At the PBEsol level, IrNi3Si4 in R3 shows a density of states within about 0.4 eV of the Fermi level of 0.299 states/eV per atom.